{"formula": "Cu(P(CH3)3)(acac)/H2O thermal ALD of Cu on Cu(111)", "case": "doses: 10 Pa for 2 s then 100 Pa for 10 s, with 5 s purges, acac: acetylacetonate", "xc": "a mean-field microkinetic model on optB88-vdW//rev-vdW-DF2 (worse than guessing on published processes)", "remark": "this model missed its lab check; the model has no sink for the precursor's carbon, so any that stays limits growth; saturation is unsure, as dense layers rebuild the surface; self-limited growth, with solid C favoured; not yet steady; growth that counts as self-limited may still rise with the dose", "net growth per cycle of copper at a deposition temperature of 300 °C [atoms/nm²]": 1.2}